DFT results

As substituting for Si at the tetragonal WSi2(110)/Ta-terminated WC-type TaN(0001) coincidence interface, one solute atom per 0.71 nm², matched at 4:9 surface cells, rotated by 0.2°, TaN strained by 3.1% and 2.3% by DFT (r2SCAN) (remark: not checked against measurements; an idealized interface, with no sites tried inside the TaN) → ΔE_seg for the lowest-energy segregation site, bulk WSi2 substitutional reference (negative = attractive) -0.38 eV
substitutional Al on Si sites at the (114)[1-10] symmetric tilt grain boundary of C11b-WSi2, substituting for Si 2.6 Å from the boundary plane, one solute atom per 0.82 nm² by DFT (r2SCAN) (remark: not checked against measurements) → impurity segregation energy with respect to a substitutional lattice site in bulk WSi2 (negative if bound) 0.05 eV